Computed values

According to r²SCAN, neutral interstitial boron in tungsten tetraboride (#194) (supercell size: 40 atoms) has a DOS near EF (about ±0.4 eV) of 0.136 states/eV per atom.